Q: What does DFT (r2SCAN) give for an O atom (bonded to 3 In; to 4 In without the defect; 2.02 Å from the defect) at an O vacancy holding one H (charge +1; as H on metal; the missing O was bonded to 3 In; nearest metals In at 1.9 Å, In at 2.0 Å, In at 2.1 Å, Zn at 3.5 Å and In at 3.5 Å) in non-crystalline In-Zn oxide of metal composition In:Zn = 5:1 (remark: not checked against measurements; a learned potential made the glass; without the cell's charged background, about 0.2 eV higher per unit of positive charge; with the core hole its sign may differ)?
A: The initial-state contribution to the O 1s binding energy shift from the average over O atoms in the defect-free film is -0.31 eV and the O 1s binding energy shift in the initial-state approximation, relative to the same atom without the defect is -0.37 eV.

Q: What does DFT (r2SCAN) give for an O atom (bonded to 3 In and 1 Ga; 2.83 Å from the defect) at interstitial H (charge -1; as a hydroxyl; nearest metals In at 2.6 Å, Zn at 2.6 Å, In at 2.7 Å, Ga at 2.8 Å and Ga at 3.0 Å) in amorphous In-Ga-Zn-O (In:Ga:Zn = 3:2:1) (remark: not checked against measurements; a learned potential made the glass; it may ionize in a larger cell; metals trap two of the electrons, and in HSE06 such forms are almost never as stable as charge +1; without the cell's charged background, about 0.2 eV higher per unit of positive charge; with the core hole its sign may differ)?
A: The initial-state contribution to the O 1s binding energy shift from the average over O atoms in the defect-free film is -0.04 eV and the O 1s binding energy shift in the initial-state approximation, relative to the same atom without the defect is -0.06 eV.

Q: What does DFT (r2SCAN) give for an O atom (bonded to 3 Ga; 3.03 Å from the defect) at an O vacancy holding one H (charge +1; as H on metal; the missing O was bonded to 2 Ga and 2 Zn; nearest metals Ga at 2.2 Å, Zn at 2.4 Å, Ga at 2.4 Å, Zn at 2.6 Å and Ga at 3.5 Å) in amorphous Ga-Zn oxide (Ga:Zn = 2:1) (remark: not checked against measurements; a learned potential made the glass; without the cell's charged background, about 0.2 eV higher per unit of positive charge; with the core hole its sign may differ)?
A: The initial-state contribution to the O 1s binding energy shift from the average over O atoms in the defect-free film is 0.23 eV and the O 1s binding energy shift in the initial-state approximation, relative to the same atom without the defect is -0.18 eV.

Task: estimate the DFT (r2SCAN) result for an O atom (bonded to 2 In, 1 Ga and 1 Zn; 3.23 Å from the defect) at interstitial H (charge +1; as a hydroxyl; nearest metals Ga at 2.6 Å, In at 2.7 Å, In at 2.7 Å, Ga at 3.0 Å and Zn at 3.4 Å) in InGaZnO4 in the amorphous phase (remark: not checked against measurements; a learned potential made the glass; includes a lasting rearrangement of the glass; without the cell's charged background, about 0.2 eV higher per unit of positive charge; with the core hole its sign may differ).
Answer: initial-state contribution to the O 1s binding energy shift from the average over O atoms in the defect-free film 0.14 eV and O 1s binding energy shift in the initial-state approximation, relative to the same atom without the defect -0.21 eV

Task: estimate the DFT (r2SCAN) result for an O atom (bonded to 1 Ga and 3 Zn; 3.71 Å from the defect) at an O vacancy (charge +2; the missing O was bonded to 2 In and 2 Zn; nearest metals Zn at 2.2 Å, In at 2.2 Å, Zn at 2.6 Å, In at 2.6 Å and Ga at 3.3 Å) in amorphous In-Ga-Zn oxide (In:Ga:Zn = 5:1:6) (remark: not checked against measurements; a learned potential made the glass; without the cell's charged background, about 0.2 eV higher per unit of positive charge; with the core hole its sign may differ).
Answer: initial-state contribution to the O 1s binding energy shift from the average over O atoms in the defect-free film -0.45 eV and O 1s binding energy shift in the initial-state approximation, relative to the same atom without the defect -0.19 eV

Q: What does DFT (r2SCAN) give for an O atom (bonded to 3 Ga; 3.24 Å from the defect) at interstitial H (charge -1; as H on metal; nearest metals Ga at 1.6 Å, Ga at 2.5 Å, Ga at 3.0 Å, Ga at 3.2 Å and Ga at 3.3 Å) in Ga2O3 in the amorphous phase (remark: not checked against measurements; a learned potential made the glass; usually not the lowest form at this charge; includes a lasting rearrangement of the glass; without the cell's charged background, about 0.2 eV higher per unit of positive charge; with the core hole its sign may differ)?
A: The initial-state contribution to the O 1s binding energy shift from the average over O atoms in the defect-free film is 0.70 eV and the O 1s binding energy shift in the initial-state approximation, relative to the same atom without the defect is 0.11 eV.

Task: estimate the DFT (r2SCAN) result for an O atom (bonded to 2 In and 2 Zn; 3.07 Å from the defect) at an O vacancy (charge 0; the missing O was bonded to 1 Ga and 3 Zn; nearest metals Ga at 1.6 Å, Zn at 1.7 Å, Zn at 1.9 Å, Zn at 2.4 Å and Zn at 3.4 Å) in amorphous In-Ga-Zn-O (In:Ga:Zn = 2:1:3) (remark: not checked against measurements; a learned potential made the glass; with the core hole its sign may differ).
Answer: initial-state contribution to the O 1s binding energy shift from the average over O atoms in the defect-free film -0.30 eV and O 1s binding energy shift in the initial-state approximation, relative to the same atom without the defect 0.04 eV

Q: What does DFT (r2SCAN) give for an O atom (bonded to 2 Ga and 1 Zn; 2.47 Å from the defect) at interstitial H (charge -1; as a hydroxyl; nearest metals Ga at 2.5 Å, In at 2.7 Å, Ga at 2.9 Å, In at 2.9 Å and Ga at 3.1 Å) in amorphous In-Ga-Zn-O (In:Ga:Zn = 2:3:1) (remark: not checked against measurements; a learned potential made the glass; metals trap two of the electrons, and in HSE06 such forms are almost never as stable as charge +1; without the cell's charged background, about 0.2 eV higher per unit of positive charge; with the core hole its sign may differ)?
A: The initial-state contribution to the O 1s binding energy shift from the average over O atoms in the defect-free film is -0.18 eV and the O 1s binding energy shift in the initial-state approximation, relative to the same atom without the defect is -0.14 eV.

Q: What does DFT (r2SCAN) give for an O atom (bonded to 2 In and 2 Zn; 2.60 Å from the defect) at interstitial H (charge +1; as a hydroxyl; nearest metals Ga at 2.4 Å, In at 2.5 Å, In at 2.5 Å, Zn at 2.7 Å and Ga at 2.9 Å) in amorphous In-Ga-Zn-O (In:Ga:Zn = 1:3:2) (remark: not checked against measurements; a learned potential made the glass; without the cell's charged background, about 0.2 eV higher per unit of positive charge; with the core hole its sign may differ)?
A: The initial-state contribution to the O 1s binding energy shift from the average over O atoms in the defect-free film is 0.11 eV and the O 1s binding energy shift in the initial-state approximation, relative to the same atom without the defect is -0.05 eV.

Task: estimate the DFT (r2SCAN) result for an O atom (bonded to 1 In and 2 Ga; 2.53 Å from the defect) at an O vacancy holding one H (charge +1; as H on metal; the missing O was bonded to 3 Ga; nearest metals Ga at 1.6 Å, Ga at 2.8 Å, Ga at 2.9 Å, In at 3.1 Å and Ga at 3.5 Å) in non-crystalline In-Ga oxide of metal composition In:Ga = 1:2 (remark: not checked against measurements; a learned potential made the glass; without the cell's charged background, about 0.2 eV higher per unit of positive charge; with the core hole its sign may differ).
Answer: initial-state contribution to the O 1s binding energy shift from the average over O atoms in the defect-free film 0.31 eV and O 1s binding energy shift in the initial-state approximation, relative to the same atom without the defect 0.03 eV

Task: estimate the DFT (r2SCAN) result for an O atom (bonded to 1 In and 3 Zn; 3.52 Å from the defect) at interstitial H (charge -1; as a hydroxyl; nearest metals Zn at 2.5 Å, Zn at 2.5 Å, Zn at 2.5 Å, Zn at 2.6 Å and Zn at 3.1 Å) in non-crystalline In-Zn oxide of metal composition In:Zn = 1:5 (remark: not checked against measurements; a learned potential made the glass; it may ionize in a larger cell; metals trap two of the electrons, and in HSE06 such forms are almost never as stable as charge +1; without the cell's charged background, about 0.2 eV higher per unit of positive charge; with the core hole its sign may differ).
Answer: initial-state contribution to the O 1s binding energy shift from the average over O atoms in the defect-free film -0.52 eV and O 1s binding energy shift in the initial-state approximation, relative to the same atom without the defect 0.12 eV

Q: What does DFT (r2SCAN) give for an O atom (bonded to 2 In, 1 Ga and 1 Zn; 2.93 Å from the defect) at interstitial H (charge +1; as a hydroxyl; nearest metals Ga at 2.5 Å, In at 2.7 Å, In at 3.0 Å, Zn at 3.0 Å and Ga at 3.1 Å) in amorphous In-Ga-Zn oxide (In:Ga:Zn = 1:2:1) (remark: not checked against measurements; a learned potential made the glass; without the cell's charged background, about 0.2 eV higher per unit of positive charge; with the core hole its sign may differ)?
A: The initial-state contribution to the O 1s binding energy shift from the average over O atoms in the defect-free film is 0.19 eV and the O 1s binding energy shift in the initial-state approximation, relative to the same atom without the defect is 0.16 eV.

Q: What does DFT (r2SCAN) give for an O atom (bonded to 3 In and 1 Ga; 3.91 Å from the defect) at interstitial H (charge -1; as H on metal; nearest metals In at 1.7 Å, In at 2.0 Å, In at 3.0 Å, In at 3.3 Å and In at 3.4 Å) in non-crystalline In-Ga oxide of metal composition In:Ga = 3:1 (remark: not checked against measurements; a learned potential made the glass; usually not the lowest form at this charge; without the cell's charged background, about 0.2 eV higher per unit of positive charge; with the core hole its sign may differ)?
A: The initial-state contribution to the O 1s binding energy shift from the average over O atoms in the defect-free film is -0.01 eV and the O 1s binding energy shift in the initial-state approximation, relative to the same atom without the defect is -0.04 eV.

Task: estimate the DFT (r2SCAN) result for an O atom (bonded to 1 Ga and 3 Zn; 2.56 Å from the defect) at an O vacancy holding two H (charge +2; as one H on metal and a hydroxyl; the missing O was bonded to 1 Ga and 3 Zn; nearest metals Ga at 1.7 Å, Zn at 2.3 Å, Zn at 2.8 Å, Zn at 3.0 Å and Zn at 3.4 Å) in amorphous Ga-Zn oxide (Ga:Zn = 1:2) (remark: not checked against measurements; a learned potential made the glass; without the cell's charged background, about 0.2 eV higher per unit of positive charge; with the core hole its sign may differ).
Answer: initial-state contribution to the O 1s binding energy shift from the average over O atoms in the defect-free film 0.28 eV and O 1s binding energy shift in the initial-state approximation, relative to the same atom without the defect 0.49 eV

Q: What does DFT (r2SCAN) give for an O atom (bonded to 1 In and 3 Zn; 3.42 Å from the defect) at interstitial H (charge -1; as a hydroxyl; nearest metals Zn at 2.2 Å, Zn at 2.4 Å, Zn at 2.5 Å, Zn at 2.5 Å and Zn at 2.6 Å) in non-crystalline In-Zn oxide of metal composition In:Zn = 1:2 (remark: not checked against measurements; a learned potential made the glass; it may ionize in a larger cell; metals trap two of the electrons, and in HSE06 such forms are almost never as stable as charge +1; includes a lasting rearrangement of the glass; without the cell's charged background, about 0.2 eV higher per unit of positive charge; with the core hole its sign may differ)?
A: The initial-state contribution to the O 1s binding energy shift from the average over O atoms in the defect-free film is -0.05 eV and the O 1s binding energy shift in the initial-state approximation, relative to the same atom without the defect is 0.07 eV.

Task: estimate the DFT (r2SCAN) result for an O atom (bonded to 2 In and 1 Ga; 3.24 Å from the defect) at an O vacancy with one H 2.0 Å away (charge -1; as H on metal; the missing O was bonded to 1 In and 2 Ga; the metals nearest to the vacant site are Ga at 1.5 Å, In at 1.6 Å, Ga at 2.3 Å, Ga at 3.3 Å and Zn at 3.6 Å) in amorphous In-Ga-Zn-O (In:Ga:Zn = 1:4:1) (remark: not checked against measurements; a learned potential made the glass; metals trap two of the electrons, and in HSE06 such forms are almost never as stable as charge +1; without the cell's charged background, about 0.2 eV higher per unit of positive charge; with the core hole its sign may differ).
Answer: initial-state contribution to the O 1s binding energy shift from the average over O atoms in the defect-free film -0.04 eV and O 1s binding energy shift in the initial-state approximation, relative to the same atom without the defect -0.16 eV